Simulation summary

With HSE06 on r²SCAN geometries, we obtain for an O atom (bonded to 1 In, 1 Ga and 2 Zn; 3.46 Å from the defect) at interstitial H (charge -1; as H on metal; nearest metals Zn at 1.8 Å, Ga at 1.8 Å, In at 2.1 Å, In at 2.7 Å and Zn at 3.1 Å) in InGaZnO$_4$ in the amorphous phase (remark: such values missed their lab check; a learned potential made the glass; usually not the lowest form at this charge) a NQCC C_Q for ¹⁷O of -1.71 MHz.